Calculations on the gas-phase reaction Ru(EtCp)(dmpd) + Si(NH2)4 → Ru(NHSi(NH2)3)(EtCp) + Hdmpd (second reactant: a molecular model of an amino group; surface modeled: silicon nitride; Hdmpd: 2,4-dimethyl-1,3-pentadiene, dmpd: 2,4-dimethylpentadienyl) with ωB97X-D3(BJ) yield a bond length r(Ru–C) (reactant 1, reacting bond) of 2.13 Å, a Ru–C Mayer bond order in the first reactant (reacting bond) of 2.96, a q(Ru) (Hirshfeld, reactant 1) of 0.34 e, an internuclear distance of the reacting H–N bond in the second reactant of 1.01 Å and a BO_Mayer(H–N) of the reacting bond in reactant 2 of 0.95.
Calculations on the transition state of the gas-phase ligand exchange Ru(C2H5)Cp(CO)2 + AlH3 → RuHCp(CO)2 + AlH2(C2H5) (along the singlet reaction coordinate) with ωB97X-D3(BJ) yield a Ru-C distance (breaking bond) of 2.83 Å, a Mayer bond order of the breaking Ru–C bond of 0.23, an Al-H distance (breaking bond) of 1.64 Å, a Mayer bond order of the breaking Al–H bond of 0.65, a r(Ru–H) for the bond being formed of 2.35 Å and a Ru–H Mayer bond order (forming bond) of 0.22.
Calculations on the product complex of the gas-phase protolysis RuCp2 + HCOOH → Ru(HCOO)Cp + CpH (multiplicity: singlet) with ωB97X-D3(BJ) yield a d(Ru–C) for the bond broken by the reaction of 2.18 Å, a Mayer bond order for the ruthenium–carbon bond that undergoes cleavage in the reaction of 1.25, a d(H–O) for the bond broken by the reaction of 4.67 Å, a Mayer bond order for the hydrogen–oxygen bond that undergoes cleavage in the reaction of 0.00, a ruthenium–oxygen distance for the bond that the reaction forms of 2.17 Å and a MBO(Ru–O) for the bond formed during the reaction of 0.84.
With ωB97X-D3(BJ), we obtain for an intermediate of the gas-phase protolysis Ru(EtCp)(dmpd) + HI → Ru(EtCp)I + Hdmpd (singlet, whose only reacting bonds are the old Ru-C and the new H-C; Hdmpd: 2,4-dimethyl-1,3-pentadiene, dmpd: 2,4-dimethylpentadienyl) a d(Ru–C) for the bond broken by the reaction of 2.13 Å, a Mayer bond order for the ruthenium–carbon bond that undergoes cleavage in the reaction of 2.56, a d(H–I) for the bond broken by the reaction of 2.60 Å, a Mayer bond order for the hydrogen–iodine bond that undergoes cleavage in the reaction of 0.20, a ruthenium–iodine distance for the bond that the reaction forms of 4.04 Å and a MBO(Ru–I) for the bond formed during the reaction of 0.08.
With ωB97X-D3(BJ), we obtain for the product complex of the gas-phase protolysis Ru(C2H5)Cp(CO)2 + N2H4 → Ru(NH2NH)(C2H5)(CO)2 + CpH (singlet) a d(Ru–C) for the bond broken by the reaction of 2.52 Å, a Mayer bond order for the ruthenium–carbon bond that undergoes cleavage in the reaction of 0.60, a d(H–N) for the bond broken by the reaction of 2.54 Å, a Mayer bond order for the hydrogen–nitrogen bond that undergoes cleavage in the reaction of 0.00, a ruthenium–nitrogen distance for the bond that the reaction forms of 2.05 Å and a MBO(Ru–N) for the bond formed during the reaction of 1.15.
Calculations on the transition state of the gas-phase reaction Ru(C2H5)Cp(CO)2 + Si(OH)(NH2)3 → Ru(OSi(NH2)3)Cp(CO)2 + C2H6 (singlet path; second reactant: a molecular model of a silanol on nitride; surface modeled: silicon nitride) with ωB97X-D3(BJ) yield a Ru-C distance (breaking bond) of 2.35 Å, a Mayer bond order of the breaking Ru–C bond of 0.51, a H-O distance (breaking bond) of 1.35 Å, a Mayer bond order of the breaking H–O bond of 0.24, a r(Ru–O) for the bond being formed of 2.21 Å and a Ru–O Mayer bond order (forming bond) of 0.28.
With ωB97X-D3(BJ), we obtain for the gas-phase reaction Ru(C2H5)Cp(CO)2 + Si(NH2)4 → Ru(NH2)Cp(CO)2 + Si(NH2)3(CH2CH3) (second reactant: a molecular model of an amino group; surface modeled: silicon nitride) a bond length r(Ru–C) (reactant 1, reacting bond) of 2.13 Å, a Ru–C Mayer bond order in the first reactant (reacting bond) of 0.91, a q(Ru) (Hirshfeld, reactant 1) of 0.33 e, an internuclear distance of the reacting Si–N bond in the second reactant of 1.72 Å, a BO_Mayer(Si–N) of the reacting bond in reactant 2 of 1.18 and a Hirshfeld charge at the Si center of the second reactant of 0.46 e.
Calculations on the reactant complex of the gas-phase reaction Ru(C2H5)Cp(CO)2 + SiF(OSiH3)3 → RuCpF(CO)2 + Si(OSiH3)3(CH2CH3) (singlet; second reactant: a molecular model of a fluoride; surface modeled: silica) with ωB97X-D3(BJ) yield a d(Ru–C) for the bond broken by the reaction of 2.13 Å, a Mayer bond order for the ruthenium–carbon bond that undergoes cleavage in the reaction of 0.93, a d(Si–F) for the bond broken by the reaction of 1.59 Å, a Mayer bond order for the silicon–fluorine bond that undergoes cleavage in the reaction of 1.17, a ruthenium–fluorine distance for the bond that the reaction forms of 4.24 Å and a MBO(Ru–F) for the bond formed during the reaction of 0.00.